First-principles data

Q: What does r²SCAN give for a tungsten-for-platinum substitution (W_Pt) in Pt2Al3 intermetallic (P-3m1, trigonal) (1/18 substitution)?
A: The lattice constant a is 4.214 Å, the lattice constant c is 5.220 Å, the mean distance from the doped site to its 11 nearest neighbours is 2.694 Å and the change in volume per atom is 0.737 %.

Q: What does GGA-PBEsol give for a cobalt-for-iron substitution (Co_Fe) in Fe2MnSnN (iron manganese tin nitride) (P4/mmm, tetragonal) (1/12 substitution) (remark: doubtful)?
A: The lattice constant a is 3.825 Å, the lattice constant c is 3.811 Å, the mean distance from the doped site to its 2 nearest neighbours is 1.906 Å and the change in volume per atom is -1.041 %.

Q: What does r²SCAN give for a sulfur-for-arsenic substitution (S_As) (site 1 of 3) in In3Ga2AlAs6 (indium gallium aluminum arsenide) (P1, triclinic) (1/18 substitution)?
A: The lattice constant a is 5.888 Å, the lattice constant b is 7.220 Å, the lattice constant c is 8.361 Å, the mean distance from the doped site to its 4 nearest neighbours is 2.578 Å and the change in volume per atom is 0.533 %.

Q: What does HSE give for InAl2NP2 (Imm2, orthorhombic)?
A: The lattice constant a is 3.764 Å, the lattice constant b is 11.05 Å, the lattice constant c is 5.254 Å, the density is 3.719 g/cm³, the mean distance to the nearest neighbour is 2.096 Å and the shortest distance between two atoms is 1.874 Å.

Task: estimate the GGA-PBEsol result for Cr substituting for Nb (site 2 of 2) in Nb2C (Pnma) (1 in 16).
Answer: lattice constant a 10.78 Å, lattice constant b 3.059 Å, lattice constant c 4.918 Å, mean distance from the doped site to its 3 nearest neighbours 2.044 Å and change in volume per atom -1.875 %

Q: What does GGA-PBEsol give for a (11-20) thin film of YHf2N3 (yttrium hafnium nitride) (~10 Å thick, indexed on the ordered crystal's axes)?
A: The lattice constant a is 5.617 Å, the lattice constant b is 8.033 Å, the mean distance to the nearest neighbour is 2.193 Å and the height between the outermost atoms is 8.529 Å.

Q: What does GGA-PBEsol give for a platinum-for-nickel substitution (Pt_Ni) (site 1 of 3) in Co4Ni3Cu3 intermetallic (P3m1, trigonal) (16.7% Pt doping)?
A: The lattice constant a is 2.506 Å, the lattice constant c is 20.31 Å, the mean distance from the doped site to its 12 nearest neighbours is 2.586 Å and the change in volume per atom is 3.418 %.

Task: estimate the r²SCAN result for LaPd4Zn7Ga intermetallic (Cm, monoclinic) (dopants far apart).
Answer: lattice constant a 10.37 Å, lattice constant b 8.801 Å, lattice constant c 10.37 Å and shortest distance between the two Ga atoms 4.452 Å